| crystal | symmetry | functional | result |
|---|---|---|---|
| tetragonal KGe4Nb16Te16 | P4/m | r²SCAN+rVV10 | compression modulus 27 GPa |
| monoclinic Y2ScIrO6 | P21/c | r2SCAN | E_form -3.06 eV atom⁻¹ |
| rhombohedral ordered PbHf0.8Zr0.2O3 | R3m | r2SCAN | magnetic moment 0.00 μ_B/atom |
| triclinic CuMnO3 | P-1 | r²SCAN+U | E_form -1.43 eV atom⁻¹ |